We ran DFT-r2SCAN on a (101)-oriented surface of europium gallium oxide (Eu3GaO) (#127) and found that its E_surf is 0.8 J/m2.
When BiGaHfSnO8 (#44) is calculated with DFT-r2SCAN, the volume per atom is 12 Å3/atom.
We ran r²SCAN+rVV10 on niobium carbide (Nb4C3) (#15) and found that its bulk modulus K is 245 GPa.
When Zn4PS2Br (#82) is calculated with the study of doping limits (r²SCAN, against HSE06's band edges), the p-type Fermi-level pinning energy above the valence-band maximum is 1.17 eV, the n-type doping limit below the CBM is 1.18 eV and the lower of the two doping limits, each measured into the gap from its band edge is 1.17 eV.